1. Ge(100)-(2×1), with one OH and one H on each dimer, and every OH on the same side of the row, In atom (in C2H6In; bonded to 2 C, and to 2 O of the surface) of reacted InMe3 (split into C2H6In (on O) and CH3 (on Ge)), coverage 0.78 per nm²: r2SCAN+rVV10 (remark: other products may be lower) bond length In-C 2.14 Å, shortest bond length In-O (to the surface) 2.15 Å, longest bond length In-O (to the surface) 2.29 Å, height above the adsorbate-free surface's top heavy atom 1.0 Å